Calculations on pentatungsten trisilicide (#140) with r2SCAN yield a magnetization M of 0.0 μB per atom.
With r²SCAN+U, we obtain for Cu$_{2}$Cd$_{3}$(PO$_{4}$)$_{4}$ (#1) a magnetization M of 0.0 μB per atom.
Calculations on BaCdS2 (Pnma) with r²SCAN+rVV10 yield a magnetization M of 0.0 μB per atom.
Calculations on diniobium nitride (#164) with rev-vdW-DF2 yield a magnetization M of 0.0 μB per atom.
With r2SCAN, we obtain for Nb$_{2}$CS MAX phase a magnetization M of 0.0 μB per atom.
With r2SCAN, we obtain for AgCo$_{4}$GaSe$_{8}$ (#216) a magnetization M of 0.0 μB per atom.
With optB86b-vdW, we obtain for TaMo$_{2}$ (#139) a magnetization M of 0.0 μB per atom.
With r2SCAN, we obtain for Ag$_{2}$GaAlS$_{4}$ (#82) a magnetization M of 0.0 μB per atom.